An O atom (bonded to Si and Ti of the surface) of reacted N2O (split into N2 (on Ti) and O (on Si and Ti)) on bare C54-TiSi2(001) (coverage 0.64 per nm²) was studied in PBEsol ΔSCF on r2SCAN+rVV10 geometries (remark: its lab check passed, but had no case like this; the thin slab distorts; the surface is metastable, as it has a lower form; other products may be lower), where its O 1s binding energy (referenced to the Fermi level, calibrated to one measured line) equals 530.05 eV. Within ωB97X-D3(BJ), gaseous InO2⁺ (singlet, cation of: indium dioxide) (remark: a ground state's spin is unsure) is found to have an indium–oxygen distance (centre to ligand) of 1.929 Å and a θ(O–In–O) of 180 degrees.